DFT results

HfSn2SiO8 (space group C2/m) was studied in HSE06, where its calculated energy gap equals 4.3 eV.
Within LDA, In4Te2SeS (space group Cm, no. 8) is found to have a calculated energy gap of 0.5 eV.
BaSrCaMgSn2O8 (space group P3m1, no. 156) was studied in RPBE, where its calculated energy gap equals 2.2 eV.
Within r2SCAN, Ge3Si3N8 (space group R3, no. 146) (biaxially strained by -2.4% in the (10-10) plane) is found to have a calculated energy gap of 3.8 eV.
Within HSEsol, a sheet of NiSBr is found to have a calculated energy gap of 0.0 eV.
GaB3N2As2 (space group Pmm2) was studied in rev-vdW-DF2, where its calculated energy gap equals 0.3 eV.
Within HSE06@PBE, Si3GeO8 (space group C2/m, no. 12) is found to have a calculated energy gap of 5.5 eV.
Mn2NiO3 (space group P-3m1) was studied in RPBE, where its calculated energy gap equals 0.9 eV.